First-principles data

Q: What does rev-vdW-DF2 give for Al(CH3)3_ads on molybdenum (111) (remark: some starts fell apart, so it may be short-lived)?
A: The d(Al_ads–Mo_surf), shortest is 2.69 Å, the d(C_ads–Mo_surf), shortest is 2.28 Å and the maximum Al-C bond length within the adsorbate is 2.21 Å.